Simulation summary

| crystal | symmetry | case | method | remark | result |
|---|---|---|---|---|---|
| Au6Ag2Ge | Cmmm | neutral Ag-on-Au antisite (next to 2 Ag, 7 Au and 2 Ge), 27-atom cell, from the pure elements | HSE06 | doubtful: it includes the strain energy of another functional's geometry | energy of formation -0.1 eV |
| Zr2TiV6Mn3 | #71 | - | PBEsol | - | mean atomic volume 14 Å3/atom |
| AlSb | - | Na on the Al site, 1 in every 16 substituted | r2SCAN+rVV10 | - | substitutional energy 1.9 eV |
| Ba2ThS6 (100) surface | #137 | 10.9 Å thick | PBEsol | - | CBM depth below vacuum 3.4 eV |
| CsRu2As2 | #139 | - | SevenNet-l3i5 (machine-learned potential) | - | enthalpy of formation -0.4 eV/atom |
| SrAl2Ge2O8 | P-3 | - | SevenNet-l3i5 (machine-learned potential) | - | mean atomic volume 15 Å3/atom |
| Fe2Co2Ni | #107 | - | r²SCAN | - | mean atomic volume 11 Å3/atom |
| Y5Ir3 | #9 | - | OFR2 | - | average DOS within approximately ±0.4 eV of the Fermi level 0.705 states/eV per atom |
| La6YSe8 | #139 | neutral La-site vacancy, 30-atom host supercell, chemical potentials taken from the elemental phases | vdW-DF | doubtful: it includes the strain energy of another functional's geometry | energy of formation 1.6 eV |
| Au4Cu3 | I4/mmm | (100) surface, 5.8 Å film | PET-OMat-S (machine-learned potential) | - | surface energy γ 1.0 J/m^2 |
| As2Sb2Te2Se | #11 | - | r2SCAN+rVV10 | - | enthalpy of formation 0.0 eV/atom |
| Hf5TiC3N3 | #156 | B on the C site (site 1 of 3), 1 in every 9 substituted | PBEsol | - | average DOS within approximately ±0.4 eV of the Fermi level 0.234 states/eV per atom |
| BaMgCu | #129 | neutral Cu-site vacancy, 24-site supercell | r²SCAN | - | average nearest-neighbor outward relaxation at the defect site 0.044 angstrom; maximum displacement of a host atom from its unrelaxed position 0.075 angstrom |
| La4RuZn2 | #12 | - | PET-OMAD-S (machine-learned potential) | - | mean atomic volume 25 Å3/atom |
| MnPd4 (001) surface | #87 | 3.9 Å thick | HSE06 | not the ground state; doubtful: it includes the strain energy of another functional's geometry | surface energy γ 1.5 J/m^2 |
| ZrNb3N4 | #187 | B on the N site (next to 6 Nb), 1 in every 16 substituted | PBEsol | - | average DOS within approximately ±0.4 eV of the Fermi level 0.331 states/eV per atom |